Calculated properties

At the MACE-MPA-0 (machine-learned potential) level, NiPtFe3Cr in Pm (remark: without LO-TO splitting) shows a highest zone-center phonon of 260 cm⁻¹.

According to rev-vdW-DF2, Mg2SOCl2 in C2 (remark: without LO-TO splitting) has a highest zone-center phonon of 717 cm⁻¹.

At the SevenNet-0 (machine-learned potential) level, SnFeRuZr in F-43m (remark: without LO-TO splitting) shows a highest zone-center phonon of 181 cm⁻¹.

At the hybrid DFT (HSE06) level, Lu2Pt5Si2 in P4/mmm (remark: without LO-TO splitting) shows a highest zone-center phonon of 479 cm⁻¹.

At the PET-MAD-S 1.6 (machine-learned potential) level, Cu3Cd4 in I4/mmm (remark: without LO-TO splitting) shows a highest zone-center phonon of 197 cm⁻¹.

According to DFT-PBEsol, Sn2In4FeSc2 in I4/mmm (remark: without LO-TO splitting) has a highest zone-center phonon of 250 cm⁻¹.

At the rigid-ion Morse (force field) level, MnZrO3 in R3c (remark: without LO-TO splitting) shows a highest zone-center phonon of 872 cm⁻¹.

At the DFT-PBEsol level, PdTiSc2 in P4/mmm (remark: without LO-TO splitting) shows a highest zone-center phonon of 241 cm⁻¹.

According to MACE-MPA-0 (machine-learned potential), CrTi2HfC4 in C2/m (remark: without LO-TO splitting) has a highest zone-center phonon of 701 cm⁻¹.

According to MACE-MPA-0 (machine-learned potential), Rh2MgBa3O8 in P-3m1 (remark: without LO-TO splitting) has a highest zone-center phonon of 647 cm⁻¹.

According to PET-OMat-S (machine-learned potential), Sn2MoO6 in P42/mnm (remark: without LO-TO splitting) has a highest zone-center phonon of 693 cm⁻¹.

According to SevenNet-0 (machine-learned potential), PdCoLa4N4 in Cmmm (remark: without LO-TO splitting) has a highest zone-center phonon of 578 cm⁻¹.

At the DFT (r2SCAN) level, BeCd5Se4Te2 in P3m1 (remark: without LO-TO splitting) shows a highest zone-center phonon of 523 cm⁻¹.

At the rigid-ion Morse (force field) level, Ba2GeO4 in Ama2 (remark: without LO-TO splitting) shows a highest zone-center phonon of 873 cm⁻¹.

According to MACE-MPA-0 (machine-learned potential), GaHf4GeC2 in P-6m2 (remark: without LO-TO splitting) has a highest zone-center phonon of 452 cm⁻¹.

According to rVV10, C31H16Br2N9 in P-1 (under 3 GPa pressure) (remark: doubtful: the cell isn't fully relaxed; without LO-TO splitting) has a highest zone-center phonon of 3238 cm⁻¹.

At the DFT-PBEsol level, CoZr2As2 in P63/mmc (remark: without LO-TO splitting) shows a highest zone-center phonon of 317 cm⁻¹.

At the DFT-PBEsol level, Cu2Ru3 in R-3m (remark: without LO-TO splitting) shows a highest zone-center phonon of 271 cm⁻¹.

At the PET-OMat-S (machine-learned potential) level, ordered In0.2Al0.8Sb in Imm2 (remark: without LO-TO splitting) shows a highest zone-center phonon of 308 cm⁻¹.

According to MACE-MPA-0 (machine-learned potential), AlNbTi2 in P4/mmm (remark: without LO-TO splitting) has a highest zone-center phonon of 263 cm⁻¹.

At the hybrid DFT (HSE06) level, Ta5ZrC4 in P3m1 (remark: without LO-TO splitting) shows a highest zone-center phonon of 669 cm⁻¹.

At the PET-OMat-S (machine-learned potential) level, ordered HfIrCoIn0.5Ga0.5 in P-4m2 (remark: without LO-TO splitting) shows a highest zone-center phonon of 207 cm⁻¹.

According to PET-OMat-S (machine-learned potential), Mo5Zr in Cmmm (remark: without LO-TO splitting) has a highest zone-center phonon of 250 cm⁻¹.

At the DFT-PBEsol level, LaYSbBi in R3m (remark: without LO-TO splitting) shows a highest zone-center phonon of 163 cm⁻¹.